First-principles data

orthorhombic MgAl2Te4 [Pna2_1] by HSE06 => theoretical least direct gap 2.48 eV, theoretical band gap with spin-orbit coupling 2.25 eV
trigonal PbSi2O6 [P-31m] by PBE0 => theoretical least direct gap 3.79 eV, theoretical band gap with spin-orbit coupling 3.63 eV, density 6.91 g/cm³, energy above competing phases 98 meV/atom